Computed values

Pb₂CdS₂Se (P3̄m1, No. 164) by HSE06 => computed E_gap 1.17 eV
ordered Mg₀.₅Cd₀.₅Se (P4/mmm, No. 123) by HSEsol (remark: without LO-TO splitting) => top zone-centre optical mode 183 cm-1